[DFT (PBE)] tetragonal RbCuMnN₂ (P4̄m2), lattice fixed to that of RbCuTaN₂: computed band gap = 0.00 eV